Simulation summary

With r2SCAN molecular dynamics, we obtain for the recoil ejection of Cu from the surface of initially clean Cu(111) surface with F at a coverage of 1.5 × 10¹⁴ cm⁻² (kick along the outward normal to the Cu atom, which has 9 Cu-Cu and 1 Cu-F bonds to the surface and lies 1.40 Å below the highest atom, 0.66 nm² cell at 0 K) (remark: not checked against measurements; may be off, as the trajectory didn't conserve energy well) an est. post-escape outward K.E. of Cu (recoil energy 5.706 eV) of 0.02 eV.